Calculated properties

Crystal  Symmetry  Case  Method  Remark  Bulk modulus B_0 [GPa]  measured
PdCo  Pmma  at 20 GPa  PET-OMat-S (machine-learned potential)  -  368  -
Fr4AuBr3  Cmmm  -  DFT-PBEsol  -  12  -
MgHf2B6  P6/mmm  -  DFT-r2SCAN  -  225  -
Mo3Nb5  P4/mmm  -  PET-MAD-S 1.6 (machine-learned potential)  -  136  -
Al3Ga3P4Sb2  P3m1  -  DFT-r2SCAN  -  72  -
BaSrHgGe  F-43m  -  DFT-PBEsol  -  35  -
Mn3CrNb4  P4/mmm  -  PET-OMat-S (machine-learned potential)  -  204  -
FeTl2F5  P4/mmm  -  PET-OMat-S (machine-learned potential)  -  25  -
WHfN  P4/nmm  -  BEEF-vdW  -  268  -
Mg2CoO3  Immm  -  SevenNet-0 (machine-learned potential)  not the ground state  149  -
CoRh4  I4/m  -  SevenNet-0 (machine-learned potential)  -  248  -
CS2 (carbon disulfide)  Pa-3  -  HSE06+D3  -  3  -
Cu3Ag4Co  P3m1  -  MACE-MPA-0 (machine-learned potential)  -  106  -
TeAsI  C2/m  -  rev-vdW-DF2  -  21  -
Rh  Fm-3m  -  PET-OMat-S (machine-learned potential)  -  244  bulk modulus 270.4 GPa (measurement temperature between 1 and 300 K)
FeIr4AgGa2  P4/mmm  -  MACE-MPA-0 (machine-learned potential)  doubtful: it relaxed to a cell whose proportions differ from the given one's by over 8%  225  -
SnP (tin monophosphide)  P-3m1  -  r²SCAN+D3(BJ)  -  35  -
Bi3Mg4K  P4/mmm  -  PET-OMat-S (machine-learned potential)  -  20  -
TiWNiSi3  Amm2  -  MACE-MPA-0 (machine-learned potential)  doubtful: it relaxed to a cell whose proportions differ from the given one's by over 8%  145  -
InGa6As7  R3m  -  PET-OMat-S (machine-learned potential)  -  56  -
BaMgCu  P4/nmm  on the lattice of BaMgAu  DFT-PBEsol  -  18  -
NaKRbAs  P6_3mc  -  DFT-PBEsol  -  16  -
Ti6GaSi  P-6m2  -  PET-OMAD-S (machine-learned potential)  -  117  -
Au2Mg2SrSi2  R-3m  -  PET-MAD-S 1.6 (machine-learned potential)  -  70  -